Calculated properties

Formula & Functional & Remark & Result \\
\hline
rhombohedral KErTe$_2$ (0001)/rhombohedral NaScO$_2$ (10$\bar{1}$4), lattice match 2 & r2SCAN+rVV10 & - & interfacial work of separation 0.237 J m-2; minimum atom–atom distance between film and substrate 2.84 Å; interfacial dipole energy -0.502 eV \\
Cu (001)/ZnO (10$\bar{1}$0) & r2SCAN+rVV10 & - & interlayer distance at the interface 2.02 Å \\
P42/mnm Ti2N(110) on I4/mmm Ba2HfS4(110) & r2SCAN+rVV10 & this method failed a lab check: work of separation & interfacial work of separation 1.91 J m-2 \\
tetragonal HfH$_2$ (101)/fcc Cu (111), lattice match 2 & r2SCAN+rVV10 & - & interfacial work of separation 2.64 J m-2; minimum atom–atom distance between film and substrate 1.79 Å; work function difference (HfH$_2$ minus Cu) -1.23 eV \\
orthorhombic AlGaN$_2$ (010) [wurtzite (10-10)]/wolframite-type NiWO$_4$ (010) stack & r2SCAN+rVV10 with HSE06 band edges & - & barrier height for holes going from AlGaN$_2$ to NiWO$_4$ 1.29 eV; barrier height for electrons going from NiWO$_4$ to AlGaN$_2$ 1.79 eV \\
α-Al (100)/cubic IrP$_3$ (100) & r2SCAN+rVV10 & this method failed a lab check: work of separation & interfacial work of separation 2.04 J m-2 \\
TaN (10$\bar{1}$1) (P$\bar{6}$2m)/trigonal SiTe$_2$ (01$\bar{1}$1) & r2SCAN+rVV10 & - & interfacial work of separation 1.74 J m-2; minimum atom–atom distance between film and substrate 1.74 Å; work function difference (TaN minus SiTe$_2$) -0.794 eV \\
tetragonal Zn$_3$P$_2$ (001)/orthorhombic SrZrO$_3$ (101) stack & r2SCAN+rVV10 with HSE06 band edges & - & barrier height for holes going from Zn$_3$P$_2$ to SrZrO$_3$ 3.62 eV; barrier height for electrons going from SrZrO$_3$ to Zn$_3$P$_2$ -0.510 eV \\
tetragonal Mn$_2$Au (001)/orthorhombic BaBr$_2$ (100), lattice match 2 & r2SCAN+rVV10 & - & minimum atom–atom distance between film and substrate 2.63 Å; interfacial dipole energy 0.294 eV \\
Cu(111) on ZrO2(100) (polar orthorhombic hafnia structure) & r2SCAN+rVV10 & - & interlayer distance at the interface 1.68 Å \\
NiSi$_2$ (110)–single-layer MoTe$_2$ interface & r2SCAN+rVV10 with HSE06 band edges & this method failed a lab check: a barrier's change between two contacts, against spectra & Φ$_{Bn}$ 0.797 eV; Φ$_{Bp}$ 0.578 eV \\
tetragonal SnO$_2$ (100)/cubic Ca$_3$SnO (100) & r2SCAN+rVV10 & - & interfacial work of separation 1.29 J m-2; minimum atom–atom distance between film and substrate 2.24 Å; interfacial dipole energy 3.57 eV \\
P42/nmc ZrO2(001) on C2/c MgGeO3(110) & r2SCAN+rVV10 with HSE06 band edges & - & barrier height for holes going from ZrO$_2$ to MgGeO$_3$ -0.562 eV; barrier height for electrons going from MgGeO$_3$ to ZrO$_2$ 0.545 eV \\
Pm-3n Nb3Sn(110) on Ima2 Ca2Al2O5(010) & r2SCAN+rVV10 & this method failed a lab check: work of separation & interfacial work of separation 2.37 J m-2 \\
rhombohedral RbErS$_2$ (10$\bar{1}$4)/hexagonal MoSe$_2$ (0001) & r2SCAN+rVV10 & - & interfacial work of separation 0.334 J m-2; minimum atom–atom distance between film and substrate 3.48 Å; interfacial dipole energy -0.411 eV \\
cubic Fe (100) on orthorhombic CaZrO$_3$ (010) & r2SCAN+rVV10 with HSE06 band edges & this method failed a lab check: a barrier's change between two metals on one substrate & Φ$_{Bn}$ 1.70 eV; Φ$_{Bp}$ 3.93 eV \\
ZrGe$_2$ on InAs (100) & r2SCAN with HSE06 band edges & this method failed a lab check: a barrier's change between two contacts on one III–V crystal; this method failed a lab check: a barrier's change between two nitrides or other such compounds on Si or Ge & Φ$_{Bn}$ -0.237 eV; Φ$_{Bp}$ 0.486 eV \\
monolayer GeS on HfN(100) & r2SCAN+rVV10 with HSE06 band edges & the sheet didn't stay whole; this method failed a lab check: a barrier's change between two contacts, against spectra & Φ$_{Bn}$ 0.607 eV; Φ$_{Bp}$ 1.79 eV \\
Pm-3m NbO(110) on P-3m1 CaMg2Bi2(0001) & r2SCAN+rVV10 & - & minimum atom–atom distance between film and substrate 2.01 Å; interfacial dipole energy -0.641 eV \\
R-3m Bi4Se3(0001) on Fm-3m HfO2(111) & r2SCAN+rVV10 & this method failed a lab check: work of separation & interfacial work of separation 0.331 J m-2 \\
cubic Cs$_2$GeF$_6$ (111)/6H SiC (0001)A stack, lattice match 2 & r2SCAN+rVV10 with HSE06 band edges & - & barrier height for holes going from Cs$_2$GeF$_6$ to SiC -5.84 eV; barrier height for electrons going from SiC to Cs$_2$GeF$_6$ 0.0366 eV \\
NaCl-type GdSb (100)/4H SiC (0001)A & r2SCAN+rVV10 & - & minimum atom–atom distance between film and substrate 2.33 Å \\
Ti$_2$CCl$_2$–single-layer WSe$_2$ interface & r2SCAN+rVV10 with HSE06 band edges & this method failed a lab check: a barrier's change between two contacts, against spectra & Φ$_{Bn}$ 1.23 eV; Φ$_{Bp}$ 0.524 eV \\
NaCl-type LuN (100)/hexagonal Al$_5$C$_3$N (0001) stack & r2SCAN+rVV10 with HSE06 band edges & - & barrier height for holes going from LuN to Al$_5$C$_3$N -0.00235 eV; barrier height for electrons going from Al$_5$C$_3$N to LuN -1.24 eV \\